Calculated properties

Tl2SbCl5 in C2, monoclinic by r2SCAN+SOC → valence-band spin splitting 18 meV, magnitude of the conduction-band spin splitting 13 meV
Ba5Al3F19 in I4/m by r2SCAN+SOC → valence-band spin splitting 0.00 meV, valence-band spin-splitting coefficient α 0.00 eV Å, magnitude of the conduction-band spin splitting 0.00 meV, spin-splitting coefficient αCB 0.00 eV Å